DFT results

When LiAgAl2Sn2Se8 (Imm2) is calculated with OFR2 (remark: doubtful: it includes the strain energy of another functional's geometry), the enthalpy of mixing ΔH_mix from the Imma end members AgAlSnSe4 and LiAlSnSe4 is -0.328 meV atom⁻¹.